{"compound": "Pt3S2Se2Te2", "space_group": "P3m1, no. 156", "method": "r2SCAN+rVV10", "remark": "doubtful", "density of states within about 0.4 eV of the Fermi level [states/eV per atom]": 0.252}
{"compound": "Al5Mo", "space_group": "R-3c, no. 167", "system": "Zn atom occupying a Mo lattice site (Zn_Mo), 1 of 8 replaced", "method": "DFT (r2SCAN)", "density of states within about 0.4 eV of the Fermi level [states/eV per atom]": 0.302}
{"compound": "SnGe", "space_group": "R-3m, no. 166", "system": "Si atom occupying a Sn lattice site (Si_Sn) (next to 4 Ge), 1 of 16 replaced", "method": "r2SCAN+rVV10", "density of states within about 0.4 eV of the Fermi level [states/eV per atom]": 0.111}
{"compound": "W2Ti3ZrSi4", "space_group": "Amm2, no. 38", "method": "DFT (r2SCAN)", "density of states within about 0.4 eV of the Fermi level [states/eV per atom]": 0.409, "energy of mixing from Ti2WSi2 and Zr2WSi2 in the P4/mbm structure [meV/atom]": 23.56, "Poisson's ratio (Hill average)": 0.232, "longitudinal speed of sound in a polycrystal [km/s]": 6.714, "transverse speed of sound in a polycrystal [km/s]": 3.965, "elastic Debye temperature [K]": 526.8}
{"compound": "Y6SiTe3S2", "space_group": "C2/m, no. 12", "method": "HSE12s", "density of states within about 0.4 eV of the Fermi level [states/eV per atom]": 0.327}
{"compound": "Al3CuAg4", "space_group": "P2/m, no. 10", "system": "neutral missing Al atom (v_Al) (next to 8 Ag and 4 Al), 32 atoms/cell", "method": "DFT (r2SCAN)", "density of states within about 0.4 eV of the Fermi level [states/eV per atom]": 0.264}
{"compound": "InPd3", "space_group": "Pm-3m, no. 221", "system": "Co atom occupying a Pd lattice site (Co_Pd), 1 of 24 replaced", "method": "DFT (r2SCAN)", "density of states within about 0.4 eV of the Fermi level [states/eV per atom]": 0.577, "spin polarisation near the Fermi level [%]": -7.30, "net spin moment of the cell [μB]": 3.229, "largest spin moment on one atom [μB]": 2.329}
{"compound": "A15 Cr", "system": "Ru on a lattice site (Ru_Cr) (12-fold site), 1 of 32 replaced", "method": "DFT (PBEsol)", "density of states within about 0.4 eV of the Fermi level [states/eV per atom]": 0.881}
{"compound": "Ba2Pd6SiAs", "space_group": "R-3m", "method": "DFT (PBEsol)", "density of states within about 0.4 eV of the Fermi level [states/eV per atom]": 0.362}
{"compound": "SnZnAgZr", "space_group": "Pmmm, no. 47", "system": "Hf atom occupying a Zr lattice site (Hf_Zr), 1 of 8 replaced", "method": "DFT (r2SCAN)", "density of states within about 0.4 eV of the Fermi level [states/eV per atom]": 0.334}
{"compound": "VSnS2Se2", "space_group": "Cm", "system": "Sb substituting for Se (next to 1 Sn and 2 V), 1 in 12", "method": "rVV10", "density of states within about 0.4 eV of the Fermi level [states/eV per atom]": 0.517, "spin polarisation near the Fermi level [%]": 21.12, "net spin moment of the cell [μB]": 3.845, "largest spin moment on one atom [μB]": 1.292}
{"compound": "PdSe", "space_group": "R3m", "system": "neutral Se vacancy, 30-atom cell", "method": "DFT (r2SCAN)", "density of states within about 0.4 eV of the Fermi level [states/eV per atom]": 0.478}
{"compound": "marcasite-type NiSe2", "space_group": "Pnnm, no. 58", "system": "Pt atom occupying a Ni lattice site (Pt_Ni), 1 of 8 replaced", "method": "DFT (PBEsol)", "density of states within about 0.4 eV of the Fermi level [states/eV per atom]": 0.637}
{"compound": "CaPt4Al6", "space_group": "P-6m2", "system": "Hg substituting for Al (5-fold site), 1 in 18", "method": "hybrid DFT (HSE06)", "density of states within about 0.4 eV of the Fermi level [states/eV per atom]": 0.290}
{"compound": "Zn2Au5Mn", "space_group": "Pbam, no. 55", "system": "neutral Mn-on-Zn antisite (Mn_Zn), 32 atoms/cell", "method": "HSE03", "density of states within about 0.4 eV of the Fermi level [states/eV per atom]": 0.272, "spin polarisation near the Fermi level [%]": -11.59, "net spin moment of the cell [μB]": 22.62, "largest spin moment on one atom [μB]": 4.504}
{"compound": "Ba4GeP", "space_group": "P4/mmm, no. 123", "system": "neutral missing Ba atom (v_Ba), 24 atoms/cell", "method": "DFT (r2SCAN)", "remark": "doubtful: the average over energy may be far from the value at the Fermi level itself, and can even change the other way", "density of states within about 0.4 eV of the Fermi level [states/eV per atom]": 0.492}